Computed values

Task: estimate the r2SCAN result for a free-standing 0.62 nm thick (010) film of orthorhombic titanium disilicide (space group Fddd, no. 70) (with a the shortest axis and c the longest, 9 atomic layers, both faces Si-terminated and cut 0.72 Å above the next Ti layer, 300 K, current along [100], by projection on atomic spheres).
Answer: layer-resolved ballistic conductance fraction (layer 7 from the top, Si plane) 3.4 %, layer-resolved ballistic conductance fraction (layer 8 from the top, Ti plane) 29.7 % and layer-resolved ballistic conductance fraction (layer 9 from the top, Si plane) 4.0 %

Q: What does LAK on r2SCAN geometries give for an O atom (neighbours Ga at 1.95 Å (which has 3 O), Ga at 1.96 Å (4 O), In at 2.20 Å (5 O), Zn at 2.20 Å (5 O); 2.54 Å from the defect) at an O vacancy (charge +1; the missing O was bonded to 1 In, 2 Ga and 1 Zn; nearest metals Ga at 1.7 Å, Zn at 2.0 Å, Ga at 2.3 Å, In at 2.4 Å and Ga at 3.5 Å) in amorphous In-Ga-Zn oxide (In:Ga:Zn = 1:4:1) (remark: a learned potential made the glass; this form is never the stable one in HSE06)?
A: The s-projected atomic spin population (PAW sphere) is 0.006 electrons and the α minus β p-electron population in the atom's PAW sphere is 0.060 electrons.

Task: estimate the optB88-vdW//rev-vdW-DF2 result for the reaction cyclo[CH(SiI3)CHCHCHCH]* → cyclo[CH(SiI2)CHCHCHCH]* + I* on Si-terminated IrSi(011) (axes b < a < c) (remark: not checked against measurements).
Answer: reaction energy for separately adsorbed reactants and products -2.04 eV

Task: estimate the HSE06 (partly with r2SCAN force constants) + T-matrix and Boltzmann transport result for a beryllium substitutional on indium in zinc blende indium monophosphide (charge -1, no free-carrier scattering, 1e20 defects/cm³) (remark: the same calculation in r2SCAN missed its lab check on dopants that give free carriers; the defect's scattering is probably a little low).
Answer: mean phonon-defect scattering rate at 0.5 THz (force-constant perturbation only) 0.0083 ns⁻¹, mean phonon-defect scattering rate at 1 THz (force-constant perturbation only) 0.23 ns⁻¹, mean phonon-defect scattering rate at 1.5 THz (force-constant perturbation only) 2.3 ns⁻¹, mean phonon-defect scattering rate at 2 THz (force-constant perturbation only) 19 ns⁻¹ and mean phonon-defect scattering rate at 3 THz (force-constant perturbation only) 23 ns⁻¹

Task: estimate the ωB97M-V//ωB97X-D3(BJ) result for gaseous Nb(SiH3)Cl4 (name: tetrachloro(silyl)niobium) (remark: not checked against measurements).
Answer: IE_v 9.50 eV, adiabatic IP (cation undergoes rearrangement) 7.38 eV, EA_v 2.46 eV, AEA 2.95 eV and vertical detachment energy of the anion 3.37 eV

Task: estimate the HSE06 result for a vacancy on the indium sublattice complexed with a gallium substitutional on indium in bixbyite diindium trioxide (space group Ia-3, no. 206) (charge 0, spin 1/2, on the In site with 6 O at a mean 2.19 Å and the In site with 6 O at a mean 2.19 Å, about C1 symmetry, nucleus: In with 6 O at 2.10 to 2.47 Å, 3.33 Å from the atom with the most spin).
Answer: ¹¹⁵In nuclear quadrupole coupling constant 285 MHz, ηQ 0.21, net spin within the atom's Voronoi cell -0.001 electrons, s-projected spin magnetization within the atom's PAW sphere -0.001 electrons, net p-electron spin within the atom's projector augmented-wave sphere -0.001 electrons and atomic d spin population ρd (PAW sphere) 0.001 electrons

Task: estimate the HSE06 on r2SCAN geometries result for an In atom (bonded to 6 O at 2.11 to 2.46 Å) in amorphous oxide with a metal composition of In:Ga:Zn = 2:1:1 (defect-free, quenched sample 7) (remark: such values missed their lab check, which had only other elements; a learned potential made the glass).
Answer: indium-115 quadrupolar coupling C_Q 175 MHz

Task: estimate the PBEsol result for a single Ru adatom on the W(211) surface (remark: the same calculation in r2SCAN+rVV10 missed its lab check on barriers).
Answer: ΔE_hop, easy direction 0.723 eV, hopping barrier in the direction with the second-lowest diffusion barrier 2.028 eV and energy barrier for the exchange mechanism with a surface atom 1.866 eV

Q: What does PBEsol ΔSCF on r2SCAN+rVV10 geometries give for a C atom (in C4H10OSi; bonded to 3 H and O) of the adsorbed product of the step O-H* + O-Si(nPr)(OMe)2* → (O)2Si(nPr)(OMe)* + MeOH (earlier: Si(nPr)(OMe)3 binds at O-H and loses OMe as MeOH) on OH-terminated amorphous SiO2 (4.1 OH nm⁻²) (coverage 0.69 per nm²) (remark: its lab check passed, but had no case like this; one small patch, and a learned potential made the glass; the surface is metastable, as it has a lower form; the product may have lower forms)?
A: The binding energy Eb of the carbon 1s level with respect to the vacuum level of the surface without adsorbates (calibrated to one measured line) is 292.38 eV.

Task: estimate the HSE06 + transition-state theory with r2SCAN prefactors result for vacant O site in amorphous In–Zn oxide (In:Zn = 5:1) (mean over samples) (remark: a learned potential made the glass; not checked against measurements).
Answer: log10 of the defect diffusion coefficient in cm²/s for charge state +2 at 100 °C -17.1, log10 of the defect diffusion coefficient in cm²/s for charge state +2 at 200 °C -13.8, log10 of the defect diffusion coefficient in cm²/s for charge state +2 at 300 °C -11.6 and log10 of the defect diffusion coefficient in cm²/s for charge state +2 at 400 °C -10.2

Task: estimate the a mean-field microkinetic model on r2SCAN+rVV10//rev-vdW-DF2 (worse than guessing on published processes) result for thermal ALD of CoSi2 on Si-terminated CoSi2(111) from Co(tmeda)Cl2, then SiH3CH3 (doses: 10 Pa for 2 s then 100 Pa for 10 s, with 5 s purges, tmeda: tetramethylethylenediamine) (remark: this model missed its lab check; growth from the precursor alone may be false; the precursor already loosens a ligand as it lands; the model has no sink for the precursor's carbon, so any that stays limits growth; some by-products' volatility is assumed; saturation is unsure, as dense layers rebuild the surface; no growth of CoSi2, with solid C favoured; that may be false, as this functional puts deposition too far uphill).
Answer: net growth per cycle of cobalt at a deposition temperature of 100 °C 0.00 atoms/nm² and net growth per cycle of silicon at a deposition temperature of 100 °C 0.00 atoms/nm²

Q: What does r2SCAN give for an interstitial Sn atom in organosilicate glass (SiCOH) with 25% CH2 bridges (mean over cells' lowest sites) (remark: not checked against measurements; the glass is a bond-switching model)?
A: The (2+/1+) defect level above the top of the valence band is 1.29 eV and the (1+/0) defect level above the top of the valence band is 2.04 eV.

Task: estimate the r2SCAN+rVV10 result for w-GaN:Er with Er at 16.7% of cation sites (stress-free, one quasi-random Ga40Er8N48 cell, lowest unconstrained path found for polarization reversal in 48 formula units) (remark: not checked against measurements).
Answer: polarisation switching barrier 95.3 meV per formula unit

Q: What does HSE06 give for orthorhombic SrNiGe2 (space group Cmcm, no. 63) (r2SCAN structure, axes c < a < b)?
A: The average carrier speed at the Fermi level is 7.38 ×10⁵ m/s.

Task: estimate the ωB97M-V/SMD//B3LYP-D4 with no outer waters result for aqueous CH3N5 (singlet, protonated at ring N; ligand, in any protonation state: 5-aminotetrazolate).
Answer: highest occupied MO energy -9.229 eV, lowest virtual orbital energy εL (possibly a diffuse state) 1.287 eV, ΔG_solv (implicit solvent) -79.2 kJ/mol and dipole magnitude 9.15 D

Task: estimate the HSE06 result for a zinc substitutional on titanium in rhombohedral lead zirconate titanate 50/50 (space group R3m, no. 160) (remark: this charge state isn't settled).
Answer: nearest-neighbour Zn–O distance, charge state +2 1.95 Å, magnitude of the Zn displacement from its lattice site for defect charge +2 0.17 Å, nearest-neighbour Zn–O distance, charge state -2 2.03 Å and magnitude of the Zn displacement from its lattice site for defect charge -2 0.01 Å

Q: What does r2SCAN+rVV10 with HSE06 band edges give for Re on Mo's site in 2H-MoS2 (space group P63/mmc)?
A: The most positive stable charge is 1 e.

Task: estimate the ωB97M-V with measured sublimation enthalpies result for the reaction Ru(tmm)(CO)3(g) + 11 O3(g) → Ru(s) + 4 CO2(g) + 3 CO(g) + 11 O2(g) + 3 H2O(g) (tmm: trimethylenemethane) (remark: this method missed its lab check).
Answer: 298 K reaction enthalpy -44.05 eV

Task: estimate the CCSD(T)//ωB97X-D3(BJ) result for gaseous In(SH) (name: (sulfanyl)indium) (remark: not checked against measurements).
Answer: IE_v 8.57 eV, adiabatic ionisation potential (AIP) 8.57 eV, EA_v 0.37 eV, AEA 0.45 eV and vertical detachment energy of the anion 0.48 eV

Q: What does r2SCAN ΔSCF on r2SCAN+rVV10 geometries give for a surface Ti atom (bonded to 5 N, and to Br of the adsorbate; level with the adsorbate-free surface's top heavy atom) beside reacted HBr (split into Br (on Ti) and H (on Ti)) on pristine TiN(100) (coverage 0.86 per nm²) (remark: its lab check passed, but had no case like this; its calibration, in a metal, may not carry over; other products may be lower)?
A: The BE(Ti 2p3/2) relative to the Fermi edge with single-line experimental calibration is 455.19 eV.

Task: estimate the RPBE//r2SCAN+rVV10 result for the reaction Al* + NbF5(g) → [1 Nb in Al's place, with 2 F adsorbed]* + AlF3(g) at a top Al atom (originally bonded to 3 O) on adsorbate-free amorphous Al2O3 (1.11 nm² cell) (remark: not checked against measurements; one patch of a glass that a learned potential made).
Answer: ΔE_conv -1.34 eV

Task: estimate the harmonic transition-state theory on rev-vdW-DF2 result for the elementary step Ti(CH3)2Cl2* + * → Ti(CH3)Cl2* + CH3* on Al-terminated Al3Ti(110) (remark: this method missed its lab check on barriers; the saddle has no imaginary mode on a rigid slab).
Answer: log10 of the forward rate coefficient in s⁻¹ at 200 °C 8.1, log10 of the forward rate coefficient in s⁻¹ at 300 °C 9.2, log10 of the forward rate coefficient in s⁻¹ at 400 °C 9.9 and log10 of the reverse rate coefficient in s⁻¹ per surface site at 300 °C, for unit coverages of the reacting species 10.2

Task: estimate the rev-vdW-DF2 on r2SCAN+rVV10 geometries result for a single O atom on a freestanding h-BN monolayer with one N vacancy (the relaxed defect's two sides differ, and one is called the upper, where it lands from below).
Answer: total spin magnetic moment 1 μB

Task: estimate the PBEsol result for the band of the O-H stretch of hydrogen-bonded OH bonded to Ga and In (one mode per cell) on a-InGaZnO4 (6.9 OH/nm²) (1.2 nm² cell) (remark: not checked against measurements; one small patch, and a learned potential made the glass; rough, from few k-points).
Answer: integrated IR absorption intensity per cell, summed over both in-plane polarisations 2200 km/mol

Task: estimate the TASK on r2SCAN+rVV10 geometries result for an orthorhombic (Pca2_1) HfO2(001) ferroelectric capacitor with Ti-terminated TiN(111) electrodes at zero bias (6 cation planes thick, rock-salt TiN strained to fit the film, abrupt single-domain model, polarization counted from cubic fluorite) (remark: the same calculation in r2SCAN+rVV10 missed its lab check; the film is so thin that its interfaces distort its middle; includes any change in the interface's bonding).
Answer: ΔφBn on switching P from pointing toward the electrode to pointing away from it -0.08 eV

Q: What does PBEsol give for polar orthorhombic (Pca21) HfO2 with V on 3.12% of the cation sites and N on 1.56% of the anion sites (stress-free, one quasi-random Hf31VO63N cell, single domain, axis 1 the long one and 3 along the polarization as counted from fluorite) (remark: not checked against measurements)?
A: The piezoelectric strain constant d33 is -2.5 pm/V, the piezoelectric strain constant d31 is -6.5 pm/V, the piezoelectric strain constant d32 is -2.7 pm/V, the piezoelectric strain constant d15 is -6.8 pm/V, the piezoelectric strain constant d24 is 6.3 pm/V and the effective piezoelectric coefficient d33,f of a clamped film along c is -4.83 pm/V.

Q: What does HISS give for a C dangling bond back-bonded to three Si atoms near the interface of SiO2 on the polar (0001) and (000-1) faces of 4H-SiC (0.8 Å into the 4H-SiC from interface 2, the C face, (000-1), of 4H-SiC against SiO2, total charge +1, reaction: C-H → bare C + H in a nearby bond) (remark: one path at one site in one model; the bonds that change differ from those named; the same calculation in HSE06 missed its lab check)?
A: The energy of the transition state relative to the neutral passivated site alone and a hole at the valence edge of 4H-SiC is 3.15 eV and the energy of the final state relative to the neutral passivated site alone and a hole at the valence edge of 4H-SiC is 1.93 eV.

Q: What does PBE0-D3(BJ) give for the gas-phase reaction SiCl2(OiPr)2 → SiCl2(OiPr) + OiPr (remark: not checked against measurements)?
A: The bond-breaking enthalpy at 298 K is 478.8 kJ/mol and the ΔS_rxn at 298 K and 1 bar is 211 J/(mol K).

Task: estimate the B3LYP-D4/C-PCM with 12 explicit outer waters result for aqueous [Sb(NH3)(OH)3] (seesaw, singlet).
Answer: average Sb–N(NH₃) bond distance 2.445 Å, average Sb–O distance to the hydroxo ligands 2.071 Å, number of hydrogen bonds accepted from the solute by outer-shell water molecules 4 and number of H-bonds accepted by the solute from the outer waters 5

Task: estimate the ωB97M-V without VV10//ωB97X-D3(BJ) result for gaseous GaMeF2 (name: difluoro(methyl)gallium) (remark: not checked against measurements).
Answer: orientationally averaged static electronic polarizability 5.73 Å³

Q: What does r2SCAN-D4/SMD//B3LYP-D4 give for the aqueous cleavage of the Ge-Si bond of Ge(OSiH3)(SiH3)2-SiH3 (a cluster model of SiGe under its native oxide) by OH⁻ (3 further explicit waters, etchant at 1 mol/L, associative path) (remark: this method missed its lab check; in ωB97M-V/SMD it lies below a neighboring minimum, so is no barrier from that side)?
A: The Gibbs free energy of the first transition state (Ge-O bond formation and H transfer) relative to the separated reactants at 25 °C is 24.2 kJ/mol.

Q: What does r2SCAN give for an O vacancy holding one H (charge 0; as H on metal; the missing O was bonded to 3 In and 1 Ga; nearest metals Ga at 1.8 Å, In at 2.2 Å, In at 2.4 Å, In at 2.8 Å and Ga at 3.0 Å) in amorphous ternary oxide containing indium and gallium in a mole ratio of 1 to 2 (remark: not checked against measurements; a learned potential made the glass; this form is never the stable one in HSE06)?
A: The square root of the second central moment of the full EPR spectrum due to In, Ga and H hyperfine interactions is 263.0 mT, the overall ESR hyperfine broadening from In, Ga and H nuclei (standard deviation σ, single dominant nucleus excluded) is 40.6 mT and the participation ratio (PR) of the spin density as a fraction of a roughly 180-atom cell is 0.045.